DFT results

[GGA-PBEsol] Au3In2Bi (010) (Cmcm, #63), t_film = 11.5 Å: surface energy = 0.72 J/m2